Simulation summary

When a P dopant on an As site (P(As)) (site 1 of 3) in CuGe3As4 (space group Pmn21, orthorhombic) (substitution level 1/16) is calculated with r2SCAN, the electronic density of states near the Fermi level (within about 0.4 eV) is 0.227 states/eV per atom. We ran LDA on a neutral I vacancy (V(I)) in Ca2PbI6 (space group P-31m, trigonal) (calculated in a cell of 27 atoms) and found that its total spin magnetic moment of the cell is 1 μ_B and its highest spin magnetic moment among all atomic sites is 0.507 μ_B. When a Ge dopant on a Hg site (Ge(Hg)) in stannite Cu2HgSnTe4 (substitution level 1/4) is calculated with rev-vdW-DF2 (remark: doubtful: it includes the strain energy of another functional's geometry), the energy of substitution is 0.61 eV. When In2Te4S (space group C2/m, monoclinic) is calculated with rev-vdW-DF2, the mean atomic volume is 31.9 A^3/atom. We ran HSE06 on a Sb dopant on a Si site (Sb(Si)) in Zn2GeSi2O8 (space group C2/m, monoclinic) (x_Sb = 16.7%) and found that its calculated largest energy gap near the Fermi level is 1.985 eV, its calculated energy of the lowest unoccupied state relative to the highest occupied state is 1.272 eV, its total spin magnetic moment of the cell is 1 μ_B and its highest spin magnetic moment among all atomic sites is 0.216 μ_B. We ran HSE06 on a neutral Ta vacancy (V(Ta)) (site 1 of 3) in Ta6CrAlC4 (space group P-6m2, hexagonal) (calculated in a cell of 48 atoms) and found that its electronic density of states near the Fermi level (within about 0.4 eV) is 0.211 states/eV per atom. We ran HSE06 on MgFePd6 (space group P4/mmm, tetragonal) and found that its electronic density of states near the Fermi level (within about 0.4 eV) is 0.512 states/eV per atom, its electron spin polarization in an energy window around E_F is -43.38 % and its highest spin magnetic moment among all atomic sites is 3.811 μ_B. We ran MACE-MPA-0 (machine-learned potential) on a neutral Te vacancy (V(Te)) (site 6 of 7) in Cd3Zn4Te7 (space group R3m, rhombohedral) (vs. pure elements, 42 atoms/cell) and found that its defect formation energy is 2.54 eV. When Rb2AsOF5 (100) (space group I4mm, tetragonal) (slab thickness = 11.8 Å) is calculated with HSE06, the calculated band-gap energy is 5.40 eV. We ran r²SCAN+D3(BJ)-ATM on a Ge dopant on a Bi site (Ge(Bi)) in Bi2Al4O9 (space group Pbam, orthorhombic) (substitution level 1/4) and found that its total spin magnetic moment of the cell is 1 μ_B and its highest spin magnetic moment among all atomic sites is 0.174 μ_B. We ran r2SCAN on a neutral Cu vacancy (V(Cu)) (4-fold site) in CaCu2P2 (space group P4/nmm, tetragonal) (calculated in a cell of 30 atoms) and found that its electronic density of states near the Fermi level (within about 0.4 eV) is 0.333 states/eV per atom. When SnSb2Te4 (space group R-3m) is calculated with revPBE0, the calculated largest energy gap near the Fermi level is 0.989 eV and the calculated energy of the lowest unoccupied state relative to the highest occupied state is 0.989 eV. When a neutral Sn vacancy (V(Sn)) in Cu2ZnSnO4 (space group C2/m, monoclinic) (vs. pure elements, 32 atoms/cell) is calculated with PET-OMat-S+D3(BJ) (machine-learned potential), the defect formation energy is 6.75 eV. We ran LDA on PdIn4 (space group P4/nbm) and found that its electronic density of states near the Fermi level (within about 0.2 eV) is 0.385 states/eV per atom. We ran HSE06 on V4GaGe (space group P4/mmm) and found that its electronic density of states near the Fermi level (within about 0.2 eV) is 0.426 states/eV per atom. We ran r2SCAN on Ba3Sc2Bi4 (space group C2/m, monoclinic) and found that its average distance between Sc and its 4 nearest neighbours is 2.952 angstrom.